## bare W(110) compared with AlN(0001) terminated on its top Al atoms by NH$_{2}$ (three sites in four) and NH$_{3}$ (one site in four), initial uptake of tetrakis(dimethylamido)hafnium after the inhibitor (dimethylamino)trimethylsilane (100 Pa; a full layer wherever it stays), precursor pressure of 10 Pa
transition-state theory on r2SCAN+rVV10 (no better than guessing on published processes) results
remark: this method missed its lab check on sticking probabilities; first steps on ideal surfaces, not a film's selectivity; this approach missed its lab check on selectivity; uptake on W(110) may be too high
decadic logarithm of the uptake rate ratio r(W(110))/r(AlN) at 150 °C: -3.3
decadic logarithm of the uptake rate ratio r(W(110))/r(AlN) at 250 °C: -3.2
decadic logarithm of the uptake rate ratio r(W(110))/r(AlN) at 350 °C: -3.0